Simulation summary

trigonal K$_2$BaMnV$_2$O$_8$ (P-3m1); r2SCAN+U; average Bader charge of K: 0.84 e; average Bader charge of Ba: 1.67 e; average Bader charge of Mn: 1.61 e; average Bader charge of V: 2.23 e; average Bader charge of O: -1.18 e
hexagonal niobium aluminum boride (Nb$_2$AlB$_6$) (P6/mmm); r²SCAN; average interband ε₂ between 800 and 2500 nm: 33
cubic rubidium calcium plutonium oxide (Rb$_2$CaPuO$_6$) (Fm-3m); r²SCAN; energy difference between the first and second conduction bands: 1.04 eV; effective mass (holes): 6.9 m_e; m$_{dh}$*: 33 m_e; effective density of states in the valence band at 300 K: 4.7e+21 cm^-3; VB1–VB2 splitting: 0.00 eV
triclinic C$_{13}$H$_{16}$N$_2$S (P-1); r2SCAN+rVV10; VB1–VB2 splitting: 0.06 eV
monoclinic Zr$_8$C$_3$N$_4$ (C2/m); r²SCAN; elastic constant C$_{44}$: 153 GPa; elastic constant C$_{55}$: 151 GPa; elastic constant C$_{66}$: 147 GPa; elastic constant C$_{15}$: 1.3 GPa; elastic constant C$_{25}$: -0.3 GPa; elastic constant C$_{35}$: 1.2 GPa
Mo2Rh2Pt (C2/c); r²SCAN; ε′(633 nm): -0.97; imaginary part of the dielectric constant at a wavelength of 633 nm: 41
monoclinic platinum copper antimonide (Pt$_8$Cu$_2$Sb) (C2/m), Sb-121 Mossbauer data; r²SCAN; Sb isomer shift δ (vs. InSb): 2.20 mm/s; Sb Mössbauer quadrupole coupling constant e²qQ: 2.95 mm/s; main component V$_{zz}$ of the EFG tensor at Sb: -6.73 ×10²¹ V/m²; asymmetry parameter of the electric field gradient at Sb: 0.50
Mg2Si5N8 (Cc); r²SCAN; elastic constant C$_{46}$: -2.3 GPa
K2Mg2(SO4)3 (P213); r²SCAN; formation energy per atom: -2.12 eV per atom
rubidium hexafluorouranate(IV) (Rb₂UF₆) (Cmcm); r2SCAN+U; density ρ: 5.45 g/cm³
Li8HfO6 (R-3); r²SCAN; formation energy per atom: -2.40 eV per atom
tetragonal MgPd$_9$Zn$_2$ intermetallic (P4/mmm); r²SCAN; colour parameter L*: 82; colour parameter a*: -1; color parameter b*: -1; chroma C*: 1
monoclinic Ba$_3$Mn$_2$V$_4$O$_{14}$F$_2$ (C2/m); HSE; largest absolute integrated magnetization in any Mn atomic sphere: 4.25 μ_B
cubic Nb$_6$WGa intermetallic (Pm-3); r²SCAN; absorption cross section per unit volume of a small sphere in water from 400 to 700 nm: 12 μm²/μm³; absorption cross section per unit volume of a small sphere in water from 700 to 1350 nm: 2.9 μm²/μm³
Ca4Bi2N (I4/mmm); r2SCAN+rVV10; ε′(633 nm): 3.9; imaginary part of the dielectric constant at a wavelength of 633 nm: 0.26
NaLiPaCl6 (P-31c); r2SCAN+rVV10; μ_0M_s: 0.051 T